GGA-PBE gives B1 S1 V2 in P6_3/mmc an E_f of -0.75 eV atom⁻¹.